With HSE06, we obtain for FeRu2Sn3 (space group Imma) (remark: doubtful: it includes the strain energy of another functional's geometry) an energy of mixing from FeSn and RuSn in the P6/mmm structure of -179.3 meV/atom.